DFT results

We ran PBEsol on an As atom occupying a Te lattice site in Cd1 Hg1 S1 Te1 (R3m) (site fraction 1/7) and found that its cell parameter a is 4.321 Å, its lattice parameter c is 21.51 Å, its ⟨d_NN⟩ (dopant site, 4-fold coordination) is 2.555 Å and its relative change in volume per atom is -1.839 %.
We ran optB88-vdW on a neutral In vacancy in CuPt-ordered InAlP2 (R3m) (28-atom cell) and found that its total magnetization of the cell is 0.989 μ_B and its highest spin moment of any atom is 0.609 μ_B.
When Bi5 Si3 (Pm-3m) is calculated with r2SCAN, the formation energy from the elements is 0.50 eV per atom.
We ran HSE06+D3(BJ) on a C atom occupying a N lattice site (site 2 of 6) in Ga5 In1 N6 (P3m1) (C doping level: 16.7%) (remark: doubtful) and found that its total magnetization of the cell is 0.280 μ_B and its highest spin moment of any atom is 0.121 μ_B.